Simulation summary

Compound	Space group	Functional	Modulus of rigidity [GPa]	Young's modulus [GPa]
LiMnMoO₄F	Cc, #9	r2SCAN meta-GGA	21	53
KCd₂MnO₄(OH)₄	P-1, #2	r2SCAN meta-GGA	11	28
CaMnFeNbN4	P-421m	r2SCAN meta-GGA	70	177
α-LaB₃O₆	-	r2SCAN+rVV10	57.7	152